| compound | symmetry | case | functional | remark | result |
|---|---|---|---|---|---|
| rhombohedral MgCdS2 | R3m | under biaxial strain of -0.75% in the (0001) plane | DFT (PBEsol) | - | energy relative to the unstrained structure 0.879 meV atom⁻¹; mean in-plane normal stress in the tension-positive convention -0.759 GPa |
| tetragonal VPd2Pt | P4/mmm | under biaxial strain of -2.4% in the (100) plane | hybrid DFT (HSE06) | - | computed bandgap energy 0.0 eV |
| cubic Nb2CrMn | Fm-3m | - | DFT (r2SCAN) | doubtful | avg. Fermi velocity vF 3.978 10⁵ m/s |
| RuCu4Al5 | P4/mmm | - | MACE-MPA-0 (machine-learned potential) | - | polycrystalline shear modulus in the Voigt-Reuss-Hill approximation 54.14 GPa; polycrystalline Young's modulus (Hill) 143.4 GPa; C11 181.1 GPa; C12 111.4 GPa; C13 113.8 GPa; C33 182.7 GPa |